DFT-r2SCAN run on BaLaON in Pca21 (remark: signs depend on the cell's orientation) finished: electronic contribution to the electro-optic coefficient r33 = 2.89 pm/V, electronic contribution to the electro-optic coefficient r13 = -2.07 pm/V, electronic contribution to the electro-optic coefficient r23 = -1.85 pm/V, electronic contribution to the electro-optic coefficient r51 = -2.10 pm/V, electronic contribution to the electro-optic coefficient r42 = -1.76 pm/V
DFT-r2SCAN run on tetragonal CdP2 (remark: signs depend on the cell's orientation) finished: electronic contribution to the electro-optic coefficient r41 = 0.00 pm/V
r²SCAN and r²SCAN+rVV10 run on GaSe2 in P1 (remark: signs depend on the cell's orientation) finished: electronic contribution to the electro-optic coefficient r22 = 3.36 pm/V, electronic contribution to the electro-optic coefficient r23 = -1.69 pm/V, electronic contribution to the electro-optic coefficient r11 = 6.39 pm/V, electronic contribution to the electro-optic coefficient r43 = 2.79 pm/V, electronic contribution to the electro-optic coefficient r62 = 3.32 pm/V, electronic contribution to the electro-optic coefficient r13 = -2.58 pm/V
DFT-r2SCAN run on NbN in I41md (remark: signs depend on the cell's orientation) finished: electronic contribution to the electro-optic coefficient r51 = -1.59 pm/V, electronic contribution to the electro-optic coefficient r13 = -1.42 pm/V, electronic contribution to the electro-optic coefficient r33 = -0.62 pm/V